Calculated properties

Crystal  Symmetry  System  Method  Remark  Result
AlB2-type vanadium diboride  P6/mmm  -  DFT-PBEsol  not checked against measurements  a-axis ρ₀λ figure of merit in the constant-mean-free-path approximation 7.57 ×10⁻¹⁶ Ω m²; ρ₀λ product along c (constant mean free path approximation) 6.25 ×10⁻¹⁶ Ω m²; orientation-averaged ρ₀λ figure of merit in the constant-mean-free-path approximation 7.07 ×10⁻¹⁶ Ω m²
L21 Ni2NbAl  -  DFT-r2SCAN optimised crystal structure  DFT-PBEsol  the lattice has imaginary phonons at 295 K in one or more functionals  product of bulk resistivity and electron mean free path, ρ₀λ, for constant mean free path 12.7 ×10⁻¹⁶ Ω m²
HfCuSiAs  P4/nmm  DFT-r2SCAN optimised crystal structure  LAK  -  a-axis ρ₀λ figure of merit in the constant-mean-free-path approximation 22.9 ×10⁻¹⁶ Ω m²; ρ₀λ product along c (constant mean free path approximation) 75.5 ×10⁻¹⁶ Ω m²; constant-mean-free-path ρλ (harmonic mean over the three principal axes) 29.9 ×10⁻¹⁶ Ω m²
A15 trimolybdenum silicide  Pm-3n  DFT-r2SCAN optimised crystal structure  DFT-r2SCAN  -  product of bulk resistivity and electron mean free path, ρ₀λ, for constant mean free path 9.61 ×10⁻¹⁶ Ω m²
NaGe6As6  C2/m  r2SCAN-relaxed structure, b < c < a  LAK  -  constant-mean-free-path ρλ (harmonic mean over the three principal axes) 37.3 ×10⁻¹⁶ Ω m²
Pd3Pb2As  Cmc21  r2SCAN structure, axes c < b < a  DFT-PBEsol  -  a-axis ρ₀λ figure of merit in the constant-mean-free-path approximation 27.5 ×10⁻¹⁶ Ω m²; product of bulk resistivity and electron mean free path for current along b, with constant mean free path 22.5 ×10⁻¹⁶ Ω m²; ρ₀λ product along c (constant mean free path approximation) 22.9 ×10⁻¹⁶ Ω m²; constant-mean-free-path ρλ (harmonic mean over the three principal axes) 24.1 ×10⁻¹⁶ Ω m²
Hf3Ni4Ge4  Immm  r2SCAN-optimized geometry with lattice parameters a < b < c  DFT-HSE06  -  a-axis ρ₀λ figure of merit in the constant-mean-free-path approximation 25.4 ×10⁻¹⁶ Ω m²; product of bulk resistivity and electron mean free path for current along b, with constant mean free path 37.1 ×10⁻¹⁶ Ω m²; ρ₀λ product along c (constant mean free path approximation) 48.6 ×10⁻¹⁶ Ω m²; constant-mean-free-path ρλ (harmonic mean over the three principal axes) 34.5 ×10⁻¹⁶ Ω m²
Hf6PtAl2  P-62m  DFT-r2SCAN optimised crystal structure  DFT-HSE06  -  a-axis ρ₀λ figure of merit in the constant-mean-free-path approximation 58.6 ×10⁻¹⁶ Ω m²; ρ₀λ product along c (constant mean free path approximation) 5.94 ×10⁻¹⁶ Ω m²; constant-mean-free-path ρλ (harmonic mean over the three principal axes) 14.8 ×10⁻¹⁶ Ω m²